First-principles data

Crystal & Symmetry & Case & Functional & Mean distance from C to its 2 nearest neighbours [Å] \\
\hline
orthorhombic Ni2BC & Pmma & 1 + 1 superlattice & DFT-PBEsol & 1.531 \\